SrS4O13 [C2/c]; r²SCAN+rVV10; volume: 14 Å³/atom